A surface Mo atom (bonded to 10 Mo, and to Cl of the adsorbate; level with the adsorbate-free surface's top heavy atom; one of 6 alike) beside intact adsorbed MoCl5 on pristine Mo(110) (adsorbed at a surface density of 0.89 × 10¹⁴ per cm²) was studied in PBEsol ΔSCF on r²SCAN+rVV10 geometries (remark: its lab check passed, but had no case like this; may be in another magnetic state; at best metastable, as a reacted form is lower), where its EB(Mo 3d5/2) (EF = 0, calibrated to one experimental line) equals 227.72 eV and its molybdenum 3d5/2 core-electron binding energy shift (ΔCEBE) from the same level in the substrate equals -0.18 eV.